DFT results

| crystal | symmetry | case | method | remark | result |
|---|---|---|---|---|---|
| BaYCuSe3 | Cmcm, orthorhombic | H_i defect | r²SCAN+rVV10 with HSE06 band edges | further charges may be stable | (+/−) charge transition level above the VBM 1.21 eV; (+/−) charge transition level below the CBM 0.56 eV |
| Mg2Cd2TeSe3 | C2, monoclinic | Li_Mg defect | r²SCAN+rVV10 with HSE06 band edges | further charges may be stable | (0/−) charge transition level above the VBM 0.68 eV; (0/−) charge transition level below the CBM 1.70 eV |
| delta-SrSiO3 | - | Cl_O defect, site 2i at 0.13 0.6 0.06 | DD-RSH-CAM | - | (+/−) charge transition level above the VBM 6.75 eV; (+/−) charge transition level below the CBM 1.81 eV |
| ordered CdSe0.5S0.5 | P-4m2, tetragonal | V_Cd defect | HSE06 | - | (2+/0) charge transition level above the VBM 0.51 eV; (2+/0) charge transition level below the CBM 1.25 eV; (0/2−) charge transition level above the VBM 0.96 eV; (0/2−) charge transition level below the CBM 0.80 eV |
| low quartz (SiO2) | - | nearest-neighbor F_i–Zr_Si pair | HSE06 | Zr_Si–F_i(+1) can rearrange into a lower defect; Zr_Si–F_i can rearrange into a lower defect; the host may rearrange around Zr_Si–F_i(+1) | (+/0) charge transition level above the VBM 0.89 eV; (+/0) charge transition level below the CBM 6.89 eV |
| K3NbSe4 | Pnma, orthorhombic | Hf_Nb defect | r²SCAN+rVV10 with HSE06 band edges | further charges may be stable | (0/−) charge transition level above the VBM 0.83 eV; (0/−) charge transition level below the CBM 1.83 eV |
| zircon-type HfSiO4 | - | nearest-neighbor Ti_Hf–P_Si pair | HSE06 | - | (+/0) charge transition level above the VBM 3.36 eV; (+/0) charge transition level below the CBM 3.88 eV; (0/−) charge transition level above the VBM 5.90 eV; (0/−) charge transition level below the CBM 1.34 eV; (−/2−) charge transition level above the VBM 5.96 eV; (−/2−) charge transition level below the CBM 1.28 eV |
| type-II clathrate Ge | Fd-3m, cubic | Ge_i defect | r²SCAN with HSE06 band edges | further charges may be stable | (2+/0) charge transition level above the VBM 1.08 eV; (2+/0) charge transition level below the CBM 0.34 eV |
| Pb2Ti3O8 | C2/m, monoclinic | Cr_Ti defect, site 4h at 0 0.26 0.5 | HSE06 | - | (+/0) charge transition level above the VBM 0.02 eV; (+/0) charge transition level below the CBM 2.79 eV; (0/−) charge transition level above the VBM 0.51 eV; (0/−) charge transition level below the CBM 2.31 eV |
| Cd3BeTe4 | I-42m, tetragonal | Cd_i defect | HSE06 | further charges may be stable | (2+/+) charge transition level above the VBM 1.16 eV; (2+/+) charge transition level below the CBM 0.90 eV; (+/0) charge transition level above the VBM 1.36 eV; (+/0) charge transition level below the CBM 0.71 eV |
| Ba2ZnN2 | I4/mmm, tetragonal | La_Ba defect | DD-RSH-CAM | further charges may be stable | (+/0) charge transition level above the VBM 1.65 eV; (+/0) charge transition level below the CBM 0.01 eV |
| WO(P2O7) | C2/m, monoclinic | Cu_i defect | HSE06 | further charges may be stable | (2+/+) charge transition level above the VBM 1.99 eV; (2+/+) charge transition level below the CBM 1.60 eV; (+/0) charge transition level above the VBM 3.04 eV; (+/0) charge transition level below the CBM 0.55 eV |
| RbNdMo2O8 | Pbcn, orthorhombic | O_i defect | r²SCAN with HSE06 band edges | 4f levels left out | (2+/+) charge transition level above the VBM 1.04 eV; (2+/+) charge transition level below the CBM 4.09 eV; (+/0) charge transition level above the VBM 1.42 eV; (+/0) charge transition level below the CBM 3.71 eV; (0/2−) charge transition level above the VBM 3.08 eV; (0/2−) charge transition level below the CBM 2.05 eV |
| anticotunnite Li2O | - | C_O defect | r²SCAN with HSE06 band edges | further charges may be stable | (−/2−) charge transition level above the VBM 4.93 eV; (−/2−) charge transition level below the CBM 2.56 eV |
| Mg2Pt3O8 | C2/m | Mg vacancy | HSE06 | further charges may be stable | (−/2−) charge transition level above the VBM 1.37 eV; (−/2−) charge transition level below the CBM 1.67 eV |
| Cu2WO4 | P-1, triclinic | N_O defect, site 2i at 0.13 0.66 0.6 | HSE06 | further charges may be stable | (0/−) charge transition level above the VBM 0.62 eV; (0/−) charge transition level below the CBM 1.72 eV |
| Bi2In4S9 | P-3c1, trigonal | S_In defect, site 4d at 1/3 2/3 0.02 | HSE06 | - | (+/−) charge transition level above the VBM 0.91 eV; (+/−) charge transition level below the CBM 1.05 eV |
| ordered Ga0.25Al0.75N | P-43m, cubic | Mg_Ga defect | r²SCAN with HSE06 band edges | further charges may be stable | (0/−) charge transition level above the VBM 1.13 eV; (0/−) charge transition level below the CBM 3.50 eV |
| zincblende AlAs | F-43m, cubic | nearest-neighbor V_As–Be_Al pair | r²SCAN | - | (2+/0) charge transition level above the VBM 0.41 eV; (0/−) charge transition level above the VBM 1.50 eV |
| ZnRh2Se4 | Fd-3m, cubic | Zn_i defect | HSE06 | further charges may be stable | (2+/+) charge transition level above the VBM 0.60 eV; (2+/+) charge transition level below the CBM 0.73 eV; (+/0) charge transition level above the VBM 0.67 eV; (+/0) charge transition level below the CBM 0.66 eV |
| Ba2BiO4 | P1, triclinic | V_O defect, site 1a at 0.66 0.68 0.86 | r²SCAN with HSE06 band edges | further charges may be stable | (0/2−) charge transition level above the VBM 0.60 eV; (0/2−) charge transition level below the CBM 0.06 eV |
| ScInS2 | R-3m | N on S's site | HSE06 | - | (0/−) charge transition level above the VBM 0.00 eV; (0/−) charge transition level below the CBM 0.83 eV |
| Ag2ZnSiSe4 | I-4 | Al on Zn's site | r²SCAN with HSE06 band edges | - | (+/0) charge transition level above the VBM 1.95 eV; (+/0) charge transition level below the CBM 0.02 eV |
| pre-perovskite PbTiO3 | I4/m, tetragonal | Tl_Pb defect | r²SCAN with HSE06 band edges | - | (+/−) charge transition level above the VBM 1.13 eV; (+/−) charge transition level below the CBM 2.38 eV |